Simulation summary

r2SCAN meta-GGA gives LaTi2Fe9 (R-3m, rhombohedral) a dNN(Fe–Fe) of 2.39 Å, a NN Ti–Fe separation of 2.80 Å and a NN La–Fe separation of 2.88 Å.
r2SCAN meta-GGA predicts that Mg4NiPt2 (R-3m, rhombohedral) has a L* (CIELAB colour) of 81, a CIE a* of 3, a CIE b* of -2 and a metric chroma C*ab of 4.
r²SCAN+rVV10 predicts that Cs2CuCdCl6 (I4/mmm, tetragonal) has a calculated band-gap energy of 0.78 eV.
r2SCAN meta-GGA gives MgHf3Fe8 (R3m) a bulk modulus K of 133 GPa.
r²SCAN+rVV10 predicts that Fr3NpCl6 (C2/m, monoclinic) has a net magnetization of 0.40 μB per atom.
r2SCAN meta-GGA gives SrLa5Ag6 (Cmmm, orthorhombic) an average Bader volume of Sr of 20.4 Å^3, an average Bader volume of La of 25.2 Å^3 and an average Bader volume of Ag of 31.6 Å^3.
r2SCAN meta-GGA predicts that Ta3Pt (Pm-3n, cubic) has an E_form of -0.46 eV atom⁻¹.
r2SCAN meta-GGA gives elpasolite Rb2KYF6 (Fm-3m, cubic) an E_form of -3.55 eV atom⁻¹.
r2SCAN meta-GGA gives EuRh2As2 (I4/mmm, tetragonal) a europium 5d density of states at the Fermi energy per eV per europium atom of 0.51, a europium 4f density of states at the Fermi energy per eV per europium atom of 0.30, a rhodium 4d density of states at the Fermi energy per eV per rhodium atom of 0.52, an arsenic 4s density of states at the Fermi energy per eV per arsenic atom of 0.037 and an arsenic 4p density of states at the Fermi energy per eV per arsenic atom of 0.28.
r²SCAN+rVV10 predicts that Sn2AsP (R3m) has a calculated smallest direct gap including spin–orbit coupling (SOC) of 1.27 eV.
r2SCAN meta-GGA gives Y6Mg23 (Fm-3m, cubic) an absorption cross section per particle volume (C_abs/V) for a small sphere immersed in water, 400 to 700 nm of 16 μm²/μm³ and an absorption cross section per particle volume (C_abs/V) for a small sphere immersed in water, 700 to 1350 nm of 3.7 μm²/μm³.
r²SCAN + spin-orbit coupling predicts that La9In5S21 (R3) has a valence-band spin splitting of 7 meV, a valence-band spin-splitting coefficient α of 0.13 eV Å and a spin splitting ΔCB of 3 meV.
r2SCAN meta-GGA predicts that Cs2Li2SiO4 (P-1, triclinic) has a DOS effective mass md* of the conduction band of 0.55 mₑ, a CB effective density of states at 300 K of 1e+19 per cm³, an energy difference between the first and second conduction bands of 0.80 eV, a hole effective mass mh* of 5.4 mₑ, a mdh* of 5.9 mₑ and an effective density of states in the valence band at 300 K of 3.6e+20 per cm³.
r2SCAN meta-GGA gives LaNi4In (Cmmm, orthorhombic) a real part ε1 of the complex permittivity for 633 nm light of -9.0 and an ε″(633 nm) of 21.
r2SCAN meta-GGA predicts that SrY3S4 (Cmmm, orthorhombic) has an E_form of -2.28 eV atom⁻¹.
r2SCAN meta-GGA predicts that Na3VO3Se (R3c, rhombohedral) has a NN V–O separation of 1.69 Å, a NN V–Se separation of 2.36 Å and a NN Na–O separation of 2.40 Å.